Calculated properties

Calculations on a trigonal PtSe<sub>2</sub>(0001)/orthorhombic Cu<sub>2</sub>CdGeS<sub>4</sub>(010) junction with r2SCAN+rVV10 yield a shortest distance across the interface of 2.49 Å and an interface dipole potential of -0.157 eV.
With r2SCAN+rVV10, we obtain for a tetragonal ZnGeAs<sub>2</sub>(100)/cubic Ge(100) junction, fit 2 a shortest distance across the interface of 2.46 Å.
Calculations on P42/mnm TaO2(100) on P-3c1 Mg4Nb2O9(0001) with r2SCAN+rVV10 yield a shortest distance across the interface of 1.99 Å and an interface dipole potential of 0.0741 eV.
With r2SCAN+rVV10, we obtain for Pnma FeB(110) on Pna21 BiInO3(010) a shortest distance across the interface of 1.37 Å and an interface dipole potential of 0.990 eV.
Calculations on Fm-3m Pt(100) on I-42d MgSiAs2(001) with r2SCAN+rVV10 yield a shortest distance across the interface of 2.29 Å and an interface dipole potential of 0.662 eV.
With r2SCAN+rVV10, we obtain for a D88 Ti<sub>5</sub>Si<sub>3</sub>(10-11)/trigonal Si<sub>3</sub>N<sub>4</sub>(10-10) junction a shortest distance across the interface of 1.94 Å and an interface dipole potential of -0.613 eV.
Calculations on R-3m LaCuO2(01-12) on Fd-3m Si(100) with r2SCAN+rVV10 yield a shortest distance across the interface of 1.72 Å.
Calculations on a cubic NiAl(110)/cubic Li<sub>2</sub>Te(110) junction, fit 3 with r2SCAN+rVV10 yield a shortest distance across the interface of 2.55 Å and an interface dipole potential of 1.41 eV.
Calculations on a cubic TiC(100)/cubic ZnSe(110) junction with r2SCAN+rVV10 yield a shortest distance across the interface of 1.98 Å and an interface dipole potential of -0.401 eV.
Calculations on a monoclinic CuAl(11-2)/cubic BeSe(110) junction with r2SCAN+rVV10 yield a shortest distance across the interface of 2.33 Å and an interface dipole potential of -0.202 eV.
With r2SCAN+rVV10, we obtain for an orthorhombic Ag<sub>2</sub>GeO<sub>3</sub>(010)/trigonal SiO<sub>2</sub>(10-10) junction a shortest distance across the interface of 1.63 Å and an interface dipole potential of -2.29 eV.
With r2SCAN+rVV10, we obtain for a fcc Cu(111)/cubic antiperovskite Na<sub>3</sub>OCl(100) junction, fit 3 a shortest distance across the interface of 2.05 Å and an interface dipole potential of 2.60 eV.